formula	system	theory	remark	standard half-cell reduction potential versus SHE [V]
aqueous half-reaction [MoOF3(OH)(H2O)] + H⁺ + e⁻ ⇌ [MoOF3(H2O)2]	-	r²SCAN-D4/SMD//B3LYP-D4 with no outer waters	the same calculation in ωB97M-V/SMD missed its lab check; the method's mean absolute error on like measurements is 0.26 V	0.19
half-cell reaction [SnF2(OH)3(H2O)]⁻ + 2 H⁺ + 2 e⁻ ⇌ [SnF2(OH)]⁻ + 3 H2O (aqueous)	-	r²SCAN-D4/SMD//B3LYP-D4 with no outer waters	the same calculation in ωB97M-V/SMD missed its lab check; the method's mean absolute error on like measurements is 0.26 V	0.21
aqueous half-reaction [MoCl3(OH)(H2O)2] + H⁺ + e⁻ ⇌ [MoCl3(H2O)3]	-	ωB97M-V/SMD//B3LYP-D4 with 12 explicit outer waters	the method's mean absolute error on like measurements is 0.19 V	0.53
aqueous half-reaction [SnCl2(OH)4]²⁻ + 2 H⁺ + 2 e⁻ ⇌ [SnCl2(OH)2]²⁻ + 2 H2O	-	LC-ωPBE-D3(BJ)/SMD//B3LYP-D4 with no outer waters	the same calculation in ωB97M-V/SMD missed its lab check; the method's mean absolute error on like measurements is 0.44 V	0.06
the aqueous half-reaction [Fe(NH3)5(H2O)]³⁺ + e⁻ ⇌ [Fe(NH3)5(H2O)]²⁺	-	PBE0-D3(BJ)/SMD//B3LYP-D4 with 12 explicit outer waters	the method's mean absolute error on like measurements is 0.19 V	1.02
aqueous half-reaction [VF4(H2O)2]⁻ + e⁻ ⇌ [VF4(H2O)2]²⁻	-	PBE0-D3(BJ)/SMD//B3LYP-D4 with no outer waters and a literature proton hydration energy	the same calculation in ωB97M-V/SMD missed its lab check; the method's mean absolute error on like measurements is 0.38 V	-2.00
the aqueous half-reaction [Cu(H2NSO3)(H2O)5]⁺ + e⁻ ⇌ [Cu(H2NSO3)(H2O)3] + 2 H2O	ligand, in any protonation state: sulfamate	ωB97M-V/SMD//B3LYP-D4 with no outer waters and a literature proton hydration energy	this method missed its lab check; the method's mean absolute error on like measurements is 0.49 V	0.71
aqueous half-reaction [AsO2(OH)2]⁻ + 2 H⁺ + 2 e⁻ ⇌ [AsO(OH)2]⁻ + H2O	-	ωB97M-V/SMD//B3LYP-D4 with 12 explicit outer waters plus a DLPNO-CCSD(T) correction found without them	the method's mean absolute error on like measurements is 0.09 V	0.30